Simulation summary

formula & space group & case & method & result \\
\hline
BaNi2Ga2 & I4/mmm & (100) surface, 6.2 Å film & PBEsol & γ_surf 0.96 J/m^2 \\
AlLa3S7Ti & P63 & point defect Sn_Al, 1 of 4 replaced & SevenNet-l3i5 (machine-learned potential) & substitution energy 2.79 eV \\
HfMoN & P4/nmm & point defect Se_N, 1 of 8 replaced & PBEsol+U & electronic DOS in a window of about ±0.4 eV centered on the Fermi energy 0.383 states/eV per atom \\
CaPtZn2 & R3m & - & r2SCAN & electronic DOS in a window of about ±0.2 eV centered on the Fermi energy 0.436 states/eV per atom; average Fermi velocity 6.773 10⁵ m/s \\
Pb2SeSnTe2 & P3m1 & (11-20) facet, d_slab = 8.9 Å & HISS+SOC & E_vac − E_VBM 5.07 eV \\
AlAuS2 & C2/c & (001) facet, d_slab = 11.7 Å & r2SCAN+SOC & electron affinity χ 3.86 eV \\
Ba2Li2S5Zr & C2/m & (010) facet, d_slab = 8.0 Å & r2SCAN+rVV10 & E_vac − E_VBM 4.96 eV \\
ScSnTe & P4/nmm & (001) facet, d_slab = 8.8 Å & r2SCAN & γ_surf 0.39 J/m^2 \\
Hf2Se10VZr2 & C2/m & atomically thin sheet, 2 ML & r2SCAN+D3(BJ) & cleavage energy Ecl 0.39 J/m^2 \\
La6P2RhS3 & C2/m & neutral point defect V_P, 36-atom supercell, referenced to the pure elements & SevenNet-l3i5 (machine-learned potential) & ΔEf 3.48 eV \\
ordered SnS1.5Se0.5 & P3m1 & point defect As_S (site 4 of 6), 1 of 18 replaced & MACE-MPA-0+D3(BJ) (machine-learned potential) & substitution energy 1.65 eV \\
NaMn3O6 & C2/m & - & r2SCAN & V/N 11.7 A^3/atom \\
FeGa2Ir3 & P4/mmm & - & PBEsol & electronic DOS in a window of about ±0.2 eV centered on the Fermi energy 0.481 states/eV per atom; near-EF spin polarization -49.17 %; shear modulus (VRH average) 82.43 GPa; Hill-averaged Young's modulus 222.9 GPa; stiffness matrix element C11 315.1 GPa; stiffness matrix element C12 211.8 GPa \\
Pb7S2Te5 & P-1 & - & r2SCAN & calculated largest spacing between adjacent energy levels near the Fermi level 0.892 eV; calculated gap between the highest occupied and lowest unoccupied levels 0.892 eV \\
AlPdY & Pnma & (001) facet, d_slab = 3.8 Å & r2SCAN & mean nearest-neighbour distance 2.556 Å; slab thickness between the outermost nuclei 2.708 Å; shortest interatomic contact 2.521 Å \\
Ga4In8P3Sb9 & Fmm2 & - & r2SCAN & alloy formation enthalpy from the P-4m2 parent compounds In2GaP3 and In2GaSb3 24.99 meV/atom \\